Calculated properties

r2SCAN meta-GGA run on cerium terbium nitride CeTb3N4 in No. 13 finished: nearest-neighbour Ce–N distance = 2.47 angstrom, nearest-neighbour Tb–N distance = 2.47 angstrom
r2SCAN meta-GGA run on YPt3 intermetallic in No. 194 finished: Pt–Pt nearest-neighbor distance = 2.74 angstrom, nearest-neighbour Y–Pt distance = 2.90 angstrom
r2SCAN meta-GGA run on Ti6Ni5Ir intermetallic in No. 12 finished: nearest-neighbour Ti–Ni distance = 2.48 angstrom, nearest-neighbour Ti–Ir distance = 2.65 angstrom
r2SCAN meta-GGA run on TaNi2Al3 intermetallic in No. 123 finished: nearest-neighbour Ni–Al distance = 2.47 angstrom, Ta–Ta nearest-neighbor distance = 2.86 angstrom
r2SCAN meta-GGA run on titanium gallium telluride Ti5Ga2Te2 in No. 64 finished: Ga–Ga nearest-neighbor distance = 2.56 angstrom, nearest-neighbour Ti–Ga distance = 2.63 angstrom, nearest-neighbour Ti–Te distance = 2.80 angstrom
r2SCAN meta-GGA run on LaZr2Co9 intermetallic in No. 166 finished: Co–Co nearest-neighbor distance = 2.39 angstrom, nearest-neighbour Zr–Co distance = 2.83 angstrom, nearest-neighbour La–Co distance = 2.89 angstrom
r2SCAN meta-GGA run on La6CoZn2 in P-62m finished: nearest-neighbour La–Co distance = 2.78 angstrom, nearest-neighbour La–Zn distance = 3.27 angstrom
r2SCAN meta-GGA run on Ta2WCr intermetallic in No. 225 finished: nearest-neighbour Ta–Cr distance = 2.75 angstrom, nearest-neighbour Ta–W distance = 2.75 angstrom